| Compound | System | Method | Remark | Result |
|---|---|---|---|---|
| wurtzite Al$_{0.75}$Sc$_{0.25}$N with 12.5% Be on the cation sublattice compensated by V_N on 4.17% of N sites | stress-free, one quasi-random Al30Sc12Be6N46 cell, single domain | hybrid DFT (HSE06) | the same calculation in r2SCAN+rVV10 missed its lab check; functionals disagree widely | d33 4.8 pm/V; film piezoelectric modulus d33,f under substrate clamping, along c -1.68 pm/V |
| magnesium- and tantalum-codoped wurtzite GaN, with 33.3% and 16.7% of cation sites occupied, respectively | stress-free, one quasi-random Ga24Mg16Ta8N48 cell, single domain | DFT (r2SCAN) | the same calculation in r2SCAN+rVV10 missed its lab check | d33 11.9 pm/V; d31 -4.1 pm/V; d15 -2.4 pm/V; film piezoelectric modulus d33,f under substrate clamping, along c 8.01 pm/V |
| wurtzite Al$_{0.75}$Sc$_{0.25}$N doped with 12.5% B on the cation sites | stress-free, one quasi-random Al30Sc12B6N48 cell, single domain | DFT (LDA) | the same calculation in r2SCAN+rVV10 missed its lab check | d33 26.9 pm/V; d31 -9.3 pm/V; d15 -2.1 pm/V; film piezoelectric modulus d33,f under substrate clamping, along c 15.20 pm/V |
| polar orthorhombic HfO$_{2}$ (space group Pca2_1) with 12.5% of the cations replaced by In and 12.5% by Ta | stress-free, one quasi-random Hf24In4Ta4O64 cell, single domain, axis 1 the long one and 3 along the polarization as counted from fluorite | DFT (r2SCAN) | not checked against measurements | d33 -1.9 pm/V; d31 -7.6 pm/V; d32 -1.0 pm/V; d15 -5.2 pm/V; d24 6.3 pm/V; film piezoelectric modulus d33,f under substrate clamping, along c -3.91 pm/V |
| wurtzite Al$_{0.75}$Sc$_{0.25}$N carrying Hf on the cation sublattice at 8.33% site occupancy and C on the anion sublattice at 8.33% site occupancy | stress-free, one quasi-random Al32Sc12Hf4C4N44 cell, single domain | hybrid DFT (HSE06) | the same calculation in r2SCAN+rVV10 missed its lab check | d33 19.7 pm/V; d31 -7.1 pm/V; d15 -1.9 pm/V; film piezoelectric modulus d33,f under substrate clamping, along c 11.54 pm/V |
| wurtzite GaN doped with 25% Sb on the cation sites | stress-free, one quasi-random Ga36Sb12N48 cell, single domain | DFT (r2SCAN) | the same calculation in r2SCAN+rVV10 missed its lab check; functionals disagree widely | d33 -2.4 pm/V; film piezoelectric modulus d33,f under substrate clamping, along c -1.11 pm/V |
| wurtzite AlN with Ca on 12.5% of the cation sites and Sn on 12.5% of the cation sites | stress-free, one quasi-random Al36Ca6Sn6N48 cell, single domain | DFT (LDA) | the same calculation in r2SCAN+rVV10 missed its lab check | d33 9.0 pm/V; d31 -3.8 pm/V; d15 -4.6 pm/V; film piezoelectric modulus d33,f under substrate clamping, along c 5.91 pm/V |
| polar orthorhombic (Pca21) ZrO2 with In on 3.12% of the cation sites and Ta on 3.12% of the cation sites | stress-free, one quasi-random Zr30InTaO64 cell, single domain, axis 1 the long one and 3 along the polarization as counted from fluorite | DFT (LDA) | not checked against measurements | d33 -3.4 pm/V; d31 -1.2 pm/V; d32 -2.7 pm/V; d15 -2.1 pm/V; d24 8.9 pm/V; film piezoelectric modulus d33,f under substrate clamping, along c -4.79 pm/V |